Hf2Zr2Ti3N7 [R3m, no. 160], Pb incorporated on the Ti sublattice (site 3 of 3), 16.7% Pb-doped by PBEsol → density of states within about 0.4 eV of the Fermi level 0.315 states/eV per atom
Ta5W2CN6 [P3m1, no. 156] by HSE06 → density of states within about 0.4 eV of the Fermi level 0.236 states/eV per atom
La6Ge2Te3S [P-1], neutral La vacancy (next to 1 Ge, 2 S and 3 Te), 36-atom cell by r²SCAN → density of states within about 0.4 eV of the Fermi level 0.291 states/eV per atom
BaSrCoWO6 [F-43m], neutral O interstitial, 40-atom cell by PBEsol (remark: not the ground state) → density of states within about 0.4 eV of the Fermi level 0.327 states/eV per atom, spin polarisation near the Fermi level -89.06 %, net spin moment of the cell 12 μB, largest spin moment on one atom 2.598 μB